First-principles data

r2SCAN+rVV10 run on BiCrTe2 [R-3m] finished: states at the Fermi level per eV per atom of its element (Bi 6s) = 0.015, states at the Fermi level per eV per atom of its element (Bi 6p) = 0.55, states at the Fermi level per eV per atom of its element (Cr 3d) = 0.10, states at the Fermi level per eV per atom of its element (Te 5s) = 0.004, states at the Fermi level per eV per atom of its element (Te 5p) = 0.21
DFT-r2SCAN run on CrMnRh4Ga2 [P4/mmm] finished: states at the Fermi level per eV per atom of its element (Cr 3d) = 0.77, states at the Fermi level per eV per atom of its element (Mn 3d) = 0.14, states at the Fermi level per eV per atom of its element (Rh 4d) = 0.47, states at the Fermi level per eV per atom of its element (Ga 4s) = 0.010, states at the Fermi level per eV per atom of its element (Ga 4p) = 0.090
DFT-r2SCAN run on Ba3LaO4 [I4/mmm] finished: states at the Fermi level per eV per atom of its element (Ba 5d) = 0.39, states at the Fermi level per eV per atom of its element (La 5d) = 0.47, states at the Fermi level per eV per atom of its element (La 4f) = 0.081, states at the Fermi level per eV per atom of its element (O 2p) = 0.024
DFT-r2SCAN run on Ba2Sr4Ca5 [C2/m] finished: states at the Fermi level per eV per atom of its element (Ba 5d) = 1.10, states at the Fermi level per eV per atom of its element (Sr 4d) = 0.72, states at the Fermi level per eV per atom of its element (Ca 3d) = 0.55